When hafnium disilicide (space group Cmcm) (C49 structure, axes c < a < b, in shear on (100) along [001], other stresses relaxed) is calculated with DFT (PBEsol) (remark: past the first instability in r2SCAN), the true shear stress at a shear strain of 14% is 15.5 GPa, the true shear stress at a shear strain of 17.5% is 17.4 GPa, the true shear stress at a shear strain of 21% is 18.5 GPa, the true shear stress at a shear strain of 24.5% is 18.6 GPa and the true shear stress at a shear strain of 28% is 17.9 GPa.
We ran DFT (PBEsol) on nickel disilicide (space group Fm-3m) (fluorite-type structure, in shear on (001) along [110], other stresses relaxed) and found that its true shear stress at a shear strain of 21% is 13.0 GPa, its true shear stress at a shear strain of 24.5% is 14.9 GPa and its true shear stress at a shear strain of 28% is 16.4 GPa.
We ran optB88-vdW on tungsten(IV) sulfide (space group P63/mmc) (2H polytype, in shear on (0001) along [1-100], other stresses relaxed) (remark: past the peak, where the crystal may have given way) and found that its true shear stress at a shear strain of 5.7% is 0.47 GPa.
We ran RPBE on GaSb (space group F-43m) (in shear on (111) along [11-2], other stresses relaxed) and found that its true shear stress at a shear strain of 21% is 3.23 GPa, its true shear stress at a shear strain of 24.5% is 3.36 GPa, its true shear stress at a shear strain of 28% is 3.39 GPa, its true shear stress at a shear strain of 31.5% is 3.36 GPa and its true shear stress at a shear strain of 35% is 3.29 GPa.
When beryllium selenide (space group F-43m) (in shear on (111) along [-1-12], other stresses relaxed) is calculated with DFT (PBEsol), the true shear stress at a shear strain of 21% is 11.0 GPa, the true shear stress at a shear strain of 24.5% is 12.5 GPa, the true shear stress at a shear strain of 28% is 13.7 GPa, the true shear stress at a shear strain of 31.5% is 14.3 GPa, the true shear stress at a shear strain of 33.2% is 14.1 GPa and the true shear stress at a shear strain of 35% is 13.0 GPa.
When Ni (space group Fm-3m) (in shear on (110) along [001], other stresses relaxed) is calculated with RPBE (remark: past the first instability in PBEsol), the true shear stress at a shear strain of 17.5% is 18.7 GPa, the true shear stress at a shear strain of 21% is 21.3 GPa, the true shear stress at a shear strain of 24.5% is 23.4 GPa, the true shear stress at a shear strain of 28% is 24.6 GPa, the true shear stress at a shear strain of 29.4% is 24.8 GPa and the true shear stress at a shear strain of 31.5% is 24.7 GPa.
We ran DFT (r2SCAN) on zirconium(IV) carbide (space group Fm-3m) (in shear on (110) along [1-10], other stresses relaxed) (remark: past the first instability in r2SCAN) and found that its true shear stress at a shear strain of 35% is 28.0 GPa.
When tantalum(IV) carbide (space group Fm-3m) (in shear on (110) along [1-10], other stresses relaxed) is calculated with RPBE (remark: past the first instability in r2SCAN), the true shear stress at a shear strain of 10.5% is 26.6 GPa, the true shear stress at a shear strain of 14% is 31.8 GPa, the true shear stress at a shear strain of 17.5% is 34.5 GPa, the true shear stress at a shear strain of 19.4% is 34.8 GPa, the true shear stress at a shear strain of 21% is 34.6 GPa and the true shear stress at a shear strain of 22.8% is 33.9 GPa.
We ran DFT (r2SCAN) on titanium monoaluminide (space group P4/mmm) (L10 structure, in shear on (001) along [110], other stresses relaxed) (remark: run without spin, though a magnetic state lies lower at the highest stress; past the first instability in r2SCAN) and found that its true shear stress at a shear strain of 21% is 17.7 GPa, its true shear stress at a shear strain of 24.5% is 17.9 GPa and its true shear stress at a shear strain of 28% is 17.5 GPa.
We ran DFT (r2SCAN) on AlAs (space group F-43m) (under a constant hydrostatic tension of 2 GPa, in shear on (111) along [11-2], other stresses relaxed, stress and strain counted from the hydrostatic state) and found that its true shear stress at a shear strain of 42% is 7.26 GPa, its true shear stress at a shear strain of 45.5% is 7.30 GPa, its true shear stress at a shear strain of 49% is 7.18 GPa and its true shear stress at a shear strain of 52.5% is 6.75 GPa.
When cadmium(II) telluride (space group F-43m) (in shear on (110) along [001], other stresses relaxed) is calculated with RPBE, the true shear stress at a shear strain of 1.4% is 0.25 GPa, the true shear stress at a shear strain of 3.5% is 0.62 GPa, the true shear stress at a shear strain of 7% is 1.23 GPa, the true shear stress at a shear strain of 10.5% is 1.85 GPa, the true shear stress at a shear strain of 14% is 2.46 GPa and the true shear stress at a shear strain of 17.5% is 3.06 GPa.
When niobium(III) nitride (space group Fm-3m) (in shear on (001) along [100], other stresses relaxed) is calculated with RPBE (remark: in r2SCAN the structure is unstable, or nearly so, even before it's strained), the true shear stress at a shear strain of 1.4% is 0.91 GPa, the true shear stress at a shear strain of 3.5% is 2.53 GPa, the true shear stress at a shear strain of 7% is 5.12 GPa, the true shear stress at a shear strain of 8.8% is 6.08 GPa, the true shear stress at a shear strain of 10.5% is 6.88 GPa and the true shear stress at a shear strain of 11.3% is 7.00 GPa.
We ran DFT (PBEsol) on cobalt monoaluminide (space group Pm-3m) (in shear on (001) along [100], other stresses relaxed) and found that its true shear stress at a shear strain of 21% is 25.7 GPa, its true shear stress at a shear strain of 24.5% is 27.3 GPa, its true shear stress at a shear strain of 28% is 28.0 GPa and its true shear stress at a shear strain of 31.5% is 27.0 GPa.
We ran DFT (r2SCAN) on carborundum (space group F-43m) (in shear on (110) along [001], other stresses relaxed) and found that its true shear stress at a shear strain of 1.4% is 3.69 GPa, its true shear stress at a shear strain of 3.5% is 9.19 GPa, its true shear stress at a shear strain of 7% is 18.3 GPa, its true shear stress at a shear strain of 10.5% is 27.1 GPa, its true shear stress at a shear strain of 14% is 35.7 GPa and its true shear stress at a shear strain of 17.5% is 43.6 GPa.
When CuPd (space group Pm-3m) (in shear on (110) along [1-11], other stresses relaxed) is calculated with RPBE (remark: so low a stress is rough, and there may be a later peak; past the first instability in r2SCAN), the true shear stress at a shear strain of 14% is 0.49 GPa.
We ran DFT (r2SCAN) on BeTe (space group F-43m) (in shear on (111) along [-1-12], other stresses relaxed) and found that its true shear stress at a shear strain of 21% is 8.70 GPa, its true shear stress at a shear strain of 24.5% is 9.91 GPa, its true shear stress at a shear strain of 28% is 10.7 GPa, its true shear stress at a shear strain of 29.8% is 10.8 GPa, its true shear stress at a shear strain of 30.6% is 10.7 GPa and its true shear stress at a shear strain of 31.5% is 10.2 GPa.